DFT results

Task: estimate the DFT (PBE) result for TiSiC2 (space group P3m1) (on the lattice of NbSiC2).
Answer: computed E_gap 0.7 eV

Q: What does HSE06@PBE give for Ta2O5 (space group Cm) (+3% uniaxial strain along [001])?
A: The computed E_gap is 4.8 eV.
Experiment gives Ta2O5 (phase not stated) a band gap of 4.0 eV (n-type).

Task: estimate the HSE06 hybrid DFT result for La2PbSnO6 (space group R-3) (+2% biaxial strain in the (0001) plane, other dimensions held).
Answer: computed E_gap 3.5 eV

Q: What does DFT-LDA give for Bi2SeTe2 (space group R3m)?
A: The computed E_gap is 0.3 eV.
As measured, Bi2SeTe2 (R-3m) has a band gap of 0.29 eV (maximum of Bi2Te3-Bi2Se3 alloy series, near this composition).